ωB97X-D3(BJ) predicts that gaseous TiFCl3⁺ (doublet, cation of: trichlorofluorotitanium) has a Ti partial atomic charge (Hirshfeld) of 0.71 e, a F partial atomic charge (Hirshfeld) of -0.12 e, an algebraically smallest Hirshfeld charge of an individual chlorine atom of 0.06 e, a maximum Cl partial atomic charge (Hirshfeld) of 0.18 e, a Hirshfeld spin density on Ti of -0.02 and a Hirshfeld spin density on F of 0.00. RPBE//r2SCAN+rVV10 predicts that I-covered RuAl(110) at a coverage of 12.0 I atoms/nm², starting from the clean surface (cell area 1.00 nm²) (remark: a rebuilt layer, which a real surface needn't reach; r2SCAN+rVV10 missed its lab check on level shifts; r2SCAN+rVV10's magnetism here may be an artefact) has a vacuum level relative to the Fermi level of 5.32 eV and a change in work function from the unmodified surface of 0.74 eV. B2GP-PLYP-D3(BJ)//ωB97X-D3(BJ) predicts that gaseous GeMe3I (name: iodotrimethylgermane) (remark: not checked against measurements) has a vertical IP of 8.96 eV, an IE_ad of 8.65 eV and an adiabatic EA with the anion optimized to a complex of weakly interacting fragments of 0.06 eV. r2SCAN-D4//ωB97X-D3(BJ) predicts that the gas-phase ion-pair formation e⁻ + nPrNH2 → C2H5⁻ + CH2NH2⁺ + e⁻ (parent molecule: propylamine) (remark: not checked against measurements) has a thermodynamic threshold energy at 0 K of 9.93 eV.